Crystal & Case & Functional & Remark & Result \\
\hline
H-decorated N dangling bond with two Si neighbours near the interface of Si$_3$N$_4$ on the polar surfaces of Al$_{0.25}$Ga$_{0.75}$N & 3.4 Å into the amorphous Si3N4 from interface 2, the N face, (000-1), of Al0.25Ga0.75N against Si3N4 & r2SCAN & one site in one model; a lower structure may be missing; not checked against measurements & E$_{bind}$(H) referenced to H interstitial 5.7 Å deep in a-Si$_3$N$_4$, E$_F$ = (E$_V$ + E$_C$)/2 of Al$_{0.25}$Ga$_{0.75}$N, positive for binding 1.69 eV \\
a-InZnO (In:Zn = 1:5) & Zn atom (bonded to 4 O at 1.95 to 2.00 Å), defect-free, quenched sample 5 & LAK on r²SCAN geometries & such values missed their lab check; a learned potential made the glass & ⁶⁷Zn quadrupolar coupling constant C_Q 15.5 MHz \\